Calculated properties

amorphous SiO2 with 4.1 OH per nm², O atom (in C4H10OSi; bonded to C and Si; accepting an H bond from O) of the adsorbed product of the step O-H* + O-Si(nPr)(OMe)2* → (O)2Si(nPr)(OMe)* + MeOH (earlier: Si(nPr)(OMe)3 binds at O-H and loses OMe as MeOH), coverage 0.69 per nm² | r²SCAN ΔSCF on r²SCAN+rVV10 geometries (remark: its lab check passed, but had no case like this; one small patch, and a learned potential made the glass; the surface is metastable, as it has a lower form; the product may have lower forms) | O 1s binding energy (referenced to the vacuum level of the adsorbate-free surface, calibrated to one measured line) 538.47 eV | XPS chemical shift of O 1s from the substrate component 0.27 eV | initial-state component of the O 1s binding energy shift with respect to the substrate line 0.18 eV | ΔBE_final(O 1s) vs. substrate peak 0.09 eV